DFT results

I4_1md NbP (001)/F-43m GaP (100) stack by r2SCAN+rVV10 with HSE06 band edges (remark: this method failed a lab check: a barrier's change between two metals on one substrate) => Schottky barrier Φn 1.64 eV, Schottky barrier Φp 0.573 eV
Fm-3m NaCl(100) on P21/m PbTi3O7(001) by r2SCAN+rVV10 => ideal work of separation 0.381 J m⁻², minimum interfacial distance 2.40 Å, interface dipole (ID) -0.627 eV
R-3c Al2O3 (0001)/P4/nmm LaOF (101) interface by r2SCAN+rVV10 with HSE06 band edges => valence band step from LaOF to Al2O3 -0.0462 eV, conduction band step from LaOF to Al2O3 1.76 eV
P6_3/mmc V2GaC (0001) on a F-43m ZnS (110) substrate, lattice match 3 by r2SCAN+rVV10 => minimum interfacial distance 2.33 Å, interface dipole (ID) 0.627 eV
I4_1/amd TiO2 (101)/Fd-3m Si (111) interface, lattice match 2 by r2SCAN+rVV10 with HSE06 band edges => valence band step from Si to TiO2 -2.80 eV, conduction band step from Si to TiO2 -0.321 eV [observed: the interface of Si with TiO2 (amorphous): conduction band offset 0.1 eV (TiO2's edge is the higher, film); the interface of Si with TiO2 (anatase): valence band offset 1 eV (Si's edge is the higher, film, amorphous interfacial layer present, temperature-dependent leakage current)]
Pm-3n W (100)/P2/c InTaO4 (010) stack by r2SCAN+rVV10 with HSE06 band edges (remark: this method failed a lab check: a barrier's change between two metals on one substrate) => Schottky barrier Φn 1.56 eV, Schottky barrier Φp 3.80 eV
P2_1 HfZrO4 (102) [ferroelectric hafnia (210)]/R-3m RbHoSe2 (10-14) interface by r2SCAN+rVV10 with HSE06 band edges (remark: 4f levels left out) => valence band step from RbHoSe2 to HfZrO4 -2.61 eV, conduction band step from RbHoSe2 to HfZrO4 0.542 eV
P63mc ZnO(11-20) on Fd-3m Si(110), fit 4 by r2SCAN+rVV10 with HSE06 band edges => valence band step from Si to ZnO -2.30 eV, conduction band step from Si to ZnO -0.890 eV [observed: the interface of ZnO with Si: valence band offset 3.37 eV (Si's edge is the higher, film, B-doped hydrogenated microcrystalline Si on Al-doped ZnO, corrected for band bending, hard X-ray photoelectron spectroscopy)]